Simulation summary

According to r²SCAN+U, FeLiGe2O6 (space group #15) has a net magnetic moment of 0.00 μB per atom. According to r2SCAN, Al2Cu4CaSr (space group #187) has a mean Bader charge (Sr) of 1.35 e, a mean Bader charge (Ca) of 1.41 e, a mean Bader charge (Cu) of -1.26 e and a mean Bader charge (Al) of 1.14 e. According to r2SCAN, θ-TaN (space group P-6m2) (remark: metallic, and in good metals electrons carry most of the heat) has a bulk over shear modulus of 1.40, a longitudinal sound speed of 6.85 km/s, a transverse sound speed of 4.14 km/s, a mean sound speed of 4.58 km/s, a Debye temperature of 618 K and a minimum lattice thermal conductivity of 1.7 W/(m K). According to r2SCAN, Sn3FeTi5 (space group #57) has a states at Fermi level with spin-orbit coupling of 0.64 per eV per atom. According to r²SCAN shifted to the HSE06 gap, AlAgSi2O6 (space group #15) has an onset of direct absorption at 1 per μm of 4.94 eV, a theoretical onset above band gap of 0.76 eV, an onset of direct absorption at 10 per μm of 7.38 eV, a direct absorption at 589 nm of 0.00 per μm and an efficiency of an ideal solar cell 0.5 μm thick by direct absorption of 0.0 %. At the r2SCAN level, LiTlPbF4 (space group P21/m) shows an electron density of states mass of 2.5 m_e, an effective density of conduction states at 300 K of 9.9e+19 per cm³, a distance to the next conduction band of 0.08 eV, a hole mass of 4.6 m_e, a hole density of states mass of 11 m_e and an effective density of valence states at 300 K of 9e+20 per cm³. At the r²SCAN+rVV10 level, CsAsH2 (space group #59) shows an electrons per atom (filled shells, H 1s) of 1.0 and a band centre from the valence band top (filled shells, H 1s) of -6.22 eV. At the r2SCAN level, Al8YLa3 (space group #156) shows a mean Bader charge (La) of 1.07 e, a mean Bader charge (Y) of 1.43 e and a mean Bader charge (Al) of -0.58 e. At the r²SCAN+rVV10 level, V3CrSe8 (space group #166) shows a net magnetic moment of 0.03 μB per atom. At the r2SCAN level, Ga5MnHf (space group #123) shows a largest spin moment within a sphere of 2.61 μB. According to r²SCAN+rVV10 shifted to the HSE06 gap, BiNdRb2S4 (space group #10) has a refractive index at long wavelengths of 2.43, an electronic permittivity of 5.89, a refractive index at 589 nm of 2.61, a birefringence at long wavelengths of 0.188, a birefringence at 589 nm of 0.264 and a Abbe number of 9.7. At the r²SCAN+rVV10 level, bulk Janus 3R-MoSeS shows an electron density of states mass of 2.3 m_e, an effective density of conduction states at 300 K of 8.8e+19 per cm³, a distance to the next conduction band of 0.79 eV, a hole mass of 0.83 m_e, a hole density of states mass of 0.83 m_e and an effective density of valence states at 300 K of 1.9e+19 per cm³. At the r²SCAN+rVV10 level, C8H12HgN2S2 (space group C2/c) shows a shear modulus of 6.3 GPa, a Young's modulus of 16.9 GPa, a Poisson ratio of 0.33, a density of 2.62 g/cm³, a hydrostatic bulk modulus of 16.3 GPa and a universal anisotropy index of 3.5. At the r²SCAN+U level, Mn3NiMgO8 (space group #166) shows a gap slope with pressure of -21.4 meV/GPa, a theoretical gap slope with log volume of 2.35 eV, a theoretical least direct gap slope with log volume of -0.05 eV, a log moment slope with log volume of 0.33 and a hydrostatic bulk modulus of 110 GPa. According to r2SCAN, LaAuInGa2 (space group Imm2) has a permittivity at 633 nm (ε1) of -2.1 and a permittivity at 633 nm (ε2) of 26. At the r2SCAN level, NiCoLa2C (space group #123) shows an elastic constant (C11) of 171 GPa, an elastic constant (C12) of 57.2 GPa, an elastic constant (C13) of 21.1 GPa, an elastic constant (C33) of 267 GPa, an elastic constant (C44) of 14.5 GPa and an elastic constant (C66) of 34.4 GPa. According to r2SCAN, Zr2TiSe4 (space group C2/m) has a mean Bader basin volume (Zr) of 14.4 Å³, a mean Bader basin volume (Ti) of 11.3 Å³ and a mean Bader basin volume (Se) of 28.6 Å³. According to r2SCAN, VK2S2F (space group #164) has a formation energy of -1.86 eV per atom. At the r2SCAN level, Zn3Cu4Ni (space group #12) shows a volume of 12.0 Å³ per atom. At the r2SCAN level, Mg3AuZn2 (space group Cmmm) (remark: metallic, and in good metals electrons carry most of the heat) shows a bulk over shear modulus of 2.60, a longitudinal sound speed of 3.99 km/s, a transverse sound speed of 2.01 km/s, a mean sound speed of 2.26 km/s, a Debye temperature of 259 K and a minimum lattice thermal conductivity of 0.67 W/(m K). According to HSE06, C8H13BaCoNO10 (space group #2) has a theoretical least direct gap of 5.10 eV. According to r²SCAN+U, CoTi3Sn2(PO4)6 (space group P1) has a magnetisation of 0.075 T. According to r2SCAN, ZrAu3Zn2 (space group P-3m1) has a states at the Fermi level per eV per atom of its element (Zr 4d) of 1.13, a states at the Fermi level per eV per atom of its element (Au 5d) of 0.089 and a states at the Fermi level per eV per atom of its element (Zn 3d) of 0.007. According to r2SCAN, BaSr2Ag9 (space group R-3m) has a unscreened plasma energy of free electrons of 3.73 eV, a least unscreened plasma energy over polarisations of 3.42 eV, a lowest plasmon of 8.00 eV, a plasmonic quality −ε1/ε2 at 633 nm of 1.6, a sunlight absorbed by an opaque piece of 25 % and a daylight through a 10 nm film of 47 %.